Simulation summary

* zirconium germanate (ZrGeO₄) (space group Cmmm), (100) facet, film thickness 13.1 Å: SCAN theoretical smallest direct gap 1.599 eV
* SnSi5C2 (space group Cm), (010) surface, 5.4 Å film: GGA-PBE surface energy 1.2 J/m2
* ordered W₀.₅Mo₀.₅Si₂(100) surface (space group C2/m), film thickness 15.6 Å: GGA-PBEsol density of states within about 0.2 eV of the Fermi level 0.305 states/eV per atom
* wurtzite MgTe (space group P63mc), (11-20) surface, 9.2 Å film: r²SCAN theoretical band gap 3.3 eV [expt.: bulk MgTe (β, wurtzite, P63mc): band gap 3.49 eV (direct)]
* Mg₂PCl(11-20) surface (space group P-6m2), film thickness 11.2 Å: PBE0@PBE ionization potential 5.8 eV
* Ge3Si3N8 (space group Pm): mBJ theoretical widest gap near the Fermi level 4.314 eV, theoretical gap between filled and empty levels 4.314 eV
* PdTa₂S₃Se₃ (space group Cm): PBE+D3(BJ) volume 20 Å³/atom
* RuPt₂Al₃ (space group P2/m): r²SCAN density of states within about 0.4 eV of the Fermi level 0.302 states/eV per atom
* rock-salt TaC (space group Fm-3m): MS2 density of states within about 0.4 eV of the Fermi level 0.300 states/eV per atom
* Si6C3SnGe2 (space group Cm): GGA-PBE density of states within about 0.4 eV of the Fermi level 0.081 states/eV per atom, shear modulus (Hill average) 72.27 GPa, Young's modulus (Hill average) 174.9 GPa, highest zone-centre vibration of the computed cell 708.8 cm⁻¹, energy of mixing from Si2CSn and Si2CGe in the R3m structure -3.576 meV/atom, Poisson's ratio (Hill average) 0.210
* chromium nitride (CrN) (space group I4/mmm): GGA-PBEsol density of states within about 0.4 eV of the Fermi level 0.632 states/eV per atom, largest spin moment on one atom 2.133 μB [expt.: CrN (phase not stated): ordered moment 2.4 μB (for Cr, 77 K)]
* ordered In₀.₅Ga₀.₅Se (space group P6₃mc): SevenNet-l3i5+D3(BJ) (machine-learned potential) shear modulus (Hill average) 12.21 GPa, Young's modulus (Hill average) 32.41 GPa, elastic constant C11 66.91 GPa, elastic constant C12 34.59 GPa, elastic constant C13 12.96 GPa, elastic constant C33 41.97 GPa